## β-Ga2O3 (C2/m) with V on 8.33% of the Ga sites (3.2×10²¹ cm⁻³), periodic array of neutral dopants, site beside 6 O, at the undoped r2SCAN lattice, site symmetry m
DFT (r2SCAN) results
remark: not checked against measurements
average first-shell distance around vanadium: 2.020 Å
shortest nearest-neighbour bond length at the vanadium atom: 1.940 Å
maximum V–ligand bond length: 2.090 Å
deviation of the vanadium position from the ideal site: 0.02 Å
supercell magnetic moment per dopant atom: 2 μ_B
average first-nearest-neighbor (1NN) distance at the host site prior to substitution: 1.998 Å